r2SCAN gives ZnAlNO [Pmc21] an a-axis length of 3.146 angstrom, a lattice parameter b of 5.514 angstrom and a c-axis lattice parameter of 5.085 angstrom.

AK13 predicts that the Si_O defect in NiO [R-3m] (substituted fraction x = 1/32) has a total spin moment per cell of 0.001 μ_B and a largest on-site spin moment of 1.529 μ_B.

PBEsol gives CaAg3In [I4mm] a formation enthalpy of -0.17 eV per atom.

HSE06 gives Mo9Ta2 [P-1] a DOS near E_F (about ±0.4 eV) of 0.387 states/eV per atom.

HSE06 predicts that the ordered In0.5Al0.5As (11-20) surface [P3m1] (d_slab = 12.4 Å) has a calculated smallest direct gap of 1.853 eV.

TPSS gives Ga7AlP4As4 [R3m] a calculated largest spacing between adjacent energy levels near the Fermi level of 1.219 eV and a calculated HOMO-LUMO gap of 1.219 eV.

PET-OMat-S (machine-learned potential) gives ordered Hf0.75Zr0.25IrNi [Cm] a Hill-averaged shear modulus G_H of 64.32 GPa, a VRH-averaged elastic modulus E of 173.9 GPa, a highest Gamma-point phonon wavenumber of the calculated cell of 250.8 cm^-1, a mixing enthalpy with respect to Cmcm HfIrNi and Cmcm ZrIrNi of 0.557 meV/atom, a Poisson's ratio (Voigt–Reuss–Hill average) of 0.352 and a longitudinal wave velocity of the polycrystalline aggregate of 4.454 km s⁻¹.

MACE-MPA-0 (machine-learned potential) gives ordered Ti4Sn0.5Ge0.5N2O [Imm2] a volume per atom of 11.5 Å³/atom.

HSEsol gives the Ta_Ti defect in GeIrTi [P6_3/mmc] (substituted fraction x = 1/12) a DOS near E_F (about ±0.4 eV) of 0.440 states/eV per atom.

HSE06 gives the Li_Pd defect (next to 3 Ca and 6 In) in CaInPd [P31m] (substituted fraction x = 1/9) a DOS near E_F (about ±0.4 eV) of 0.399 states/eV per atom.

r2SCAN gives the BaGe2Mg2Zn2 (11-20) surface [R-3m] (d_slab = 8.9 Å) (remark: doubtful) a DOS near E_F (about ±0.2 eV) of 0.360 states/eV per atom.

HSE06 gives the B2BaCo2 (100) surface [I4/mmm] (d_slab = 12.6 Å) (remark: doubtful: it includes the strain energy of another functional's geometry) a surface energy of 1.85 J/m^2.

r2SCAN predicts that the v_C^{0} defect (site 1 of 2) in ordered Sn0.5Ge6.5C [Cm] (supercell of 48 atoms) has a DOS near E_F (about ±0.4 eV) of 0.152 states/eV per atom.

HSE06 gives Pd3Pt3AlIn [C2/m] an aggregate shear-wave velocity V_S of 2.105 km s⁻¹ and a Debye temperature Θ_D from the average sound velocity of 284.0 K.

rev-vdW-DF2 predicts that SSeTa [Cm] (remark: doubtful: it includes the strain energy of another functional's geometry) has a mixing enthalpy with respect to R-3m TaS2 and R-3m TaSe2 of -1.279 meV/atom.

r2SCAN gives the S_Se defect in Sc2Se [P6_3/mmc] (substituted fraction x = 1/8) a ΔE_sub of -0.57 eV.